Simulation summary

compound & symmetry & system & method & remark & ionization potential (IP) [eV] \\
\hline
DyPaO4(211) & I41/a & - & r2SCAN & 4f levels left out & 5.96 \\
CaYSi2Te6(1-10) & P-1 & - & r²SCAN+rVV10 & - & 5.48 \\
ThTaN3 & R3c & (11-20) surface & r2SCAN & - & 5.17 \\
InGa2Te3(001) & C2/m & - & r²SCAN+rVV10 & - & 5.15 \\
Cu14MgO16(001) & P-1 & - & r²SCAN+U+rVV10 & - & 6.75 \\
Al4SiC4 & P63mc & (10-10) surface & r2SCAN & - & 4.29 \\
Tl2CuVTe4 & Fddd & (001) surface & r²SCAN+rVV10 & - & 5.03 \\
LaI2Br(021) & Cmcm & - & r²SCAN+rVV10 & - & 6.68 \\
Mg3N6Te2(131) & C2/m & - & r²SCAN+rVV10 & - & 5.11 \\
CuCrO4 & Cmcm & (010) surface & r²SCAN+U+rVV10 & - & 8.46 \\
Ca4V2O9(10-1) & P-1 & - & r²SCAN+U & - & 6.38 \\
orthorhombic LaYO3(010) & Pnma & - & r2SCAN & - & 5.38 \\
P2Te3O14(0001) & R-3m & - & r²SCAN+D4 & - & 9.87 \\
CdSnO3(11-20) & R3c & - & r2SCAN & - & 6.75 \\
NaNbN2(10-14) & R-3m & - & r2SCAN & - & 4.15 \\
TiSi8N12(10-1) & P21/m & - & r2SCAN & - & 4.67 \\
Li3Sr8Cu2Si4I2Cl3(0001) & R-3m & - & r²SCAN+rVV10 & - & 1.89 \\
NaHoP4O12(011) & P21/c & - & r2SCAN & 4f levels left out & 8.72 \\
CaBr2(111) & Pa-3 & - & r²SCAN+rVV10 & - & 7.46 \\
TlNb3O6(0001) & R-3 & - & r²SCAN+rVV10 & - & 4.29 \\
Pb3O4(110) & Pbam & - & r2SCAN & - & 5.51 \\
SbF3(100) & Ama2 & - & r²SCAN+rVV10 & - & 8.25 \\
Sr10As2Se7(31-5) & C2/m & - & r2SCAN & - & 3.14 \\
CsGaRhRuO6 & C2221 & (001) surface & r²SCAN+rVV10 & - & 2.90 \\